According to r²SCAN+rVV10 with HSE06 band edges, a vertical ZrNBr/GeS heterostructure of monolayers has a CBO (ZrNBr relative to GeS) of -1.34 eV. According to r²SCAN+rVV10 with HSE06 band edges, a vertical WSi2N4/InSe heterostructure of monolayers has a CBO (WSi2N4 relative to InSe) of 1.09 eV. At the r²SCAN+rVV10 with HSE06 band edges level, a vertical YOBr/MoO3 heterostructure of monolayers shows a CBO (YOBr relative to MoO3) of 4.50 eV. According to r²SCAN+rVV10 with HSE06 band edges, a vertical WSTe/MoTeSe heterostructure of monolayers has a CBO (WSTe relative to MoTeSe) of 1.12 eV. According to r²SCAN+rVV10 with HSE06 band edges, a vertical MgPSe3/BiOBr heterostructure of monolayers has a CBO (MgPSe3 relative to BiOBr) of 1.32 eV. According to r²SCAN+rVV10 with HSE06 band edges, a vertical MgPSe3/In2Se3-down heterostructure of monolayers has a CBO (MgPSe3 relative to In2Se3-down) of 0.435 eV. At the r²SCAN+rVV10 with HSE06 band edges level, a vertical PbO/In2Se3-down heterostructure of monolayers shows a CBO (PbO relative to In2Se3-down) of 2.07 eV. According to r²SCAN+rVV10 with HSE06 band edges, a vertical InSe/In2Se3-oct heterostructure of monolayers has a CBO (InSe relative to In2Se3-oct) of 1.21 eV. At the r²SCAN+rVV10 with HSE06 band edges level, a vertical WSe2/GeI2 heterostructure of monolayers shows a CBO (WSe2 relative to GeI2) of 0.0749 eV. According to r²SCAN+rVV10 with HSE06 band edges, MgCl2 on Bi2Te2S has a CBO (MgCl2 relative to Bi2Te2S) of 3.12 eV. At the r²SCAN+rVV10 with HSE06 band edges level, a vertical BiOCl/In2Se3-tet heterostructure of monolayers shows a CBO (BiOCl relative to In2Se3-tet) of -0.686 eV. According to r²SCAN+rVV10 with HSE06 band edges, a vertical CdI2/PtTe2 heterostructure of monolayers has a CBO (CdI2 relative to PtTe2) of 0.312 eV. At the r²SCAN+rVV10 with HSE06 band edges level, a vertical W0.75Mo0.25Se2/ZrNI heterostructure of monolayers shows a CBO (W0.75Mo0.25Se2 relative to ZrNI) of 0.631 eV. According to r²SCAN+rVV10 with HSE06 band edges, a vertical phosphorene/SnSe heterostructure of monolayers has a CBO (phosphorene relative to SnSe) of -0.574 eV. At the r²SCAN+rVV10 with HSE06 band edges level, Mo0.25W0.75S2 on PtSe2 shows a CBO (Mo0.25W0.75S2 relative to PtSe2) of 0.228 eV. According to r²SCAN+rVV10 with HSE06 band edges, a vertical TiNBr/InSe heterostructure of monolayers has a CBO (TiNBr relative to InSe) of -1.26 eV. At the r²SCAN+rVV10 with HSE06 band edges level, a vertical In2Se3-tet/SnSb2Te4 heterostructure of monolayers shows a CBO (In2Se3-tet relative to SnSb2Te4) of 0.429 eV. At the r²SCAN+rVV10 with HSE06 band edges level, a vertical BiOI/SnSe2 heterostructure of monolayers shows a CBO (BiOI relative to SnSe2) of 0.253 eV. According to r²SCAN+rVV10 with HSE06 band edges, LaOBr on SnS2 has a CBO (LaOBr relative to SnS2) of 2.56 eV. At the r²SCAN+rVV10 with HSE06 band edges level, a vertical W0.75Mo0.25S2/ZrSe2 heterostructure of monolayers shows a CBO (W0.75Mo0.25S2 relative to ZrSe2) of 0.987 eV. According to r²SCAN+rVV10 with HSE06 band edges, a vertical MgCl2/SnSe heterostructure of monolayers has a CBO (MgCl2 relative to SnSe) of 1.38 eV. At the r²SCAN+rVV10 with HSE06 band edges level, PtSe2 on SnSe2 shows a CBO (PtSe2 relative to SnSe2) of 0.967 eV. At the r²SCAN+rVV10 with HSE06 band edges level, a vertical PtS2/HfS2 heterostructure of monolayers shows a CBO (PtS2 relative to HfS2) of 0.580 eV. According to r²SCAN+rVV10 with HSE06 band edges, ScOBr on WSe2 has a CBO (ScOBr relative to WSe2) of 0.214 eV.